Formula  Symmetry  Theory  G [GPa]  Young's modulus E [GPa]  Poisson's ratio σ  Density [g/cc]  Bulk modulus (K) [GPa]  Universal anisotropy index A^U
TiNbS4  C2/m  r2SCAN+rVV10  33.4  80.6  0.21  3.85  36.6  3.9
La3CuAl3Ge2  P-62m  DFT-r2SCAN  27.4  73.0  0.33  5.75  70.0  6.9